First-principles data

LaPd4Sn6, (001) surface slab, approximately 10 Å thick, indexed in the ordered unit cell, with In on the outermost Sn sites by PBEsol -> density of states within about 0.2 eV of the Fermi level 0.591 states/eV per atom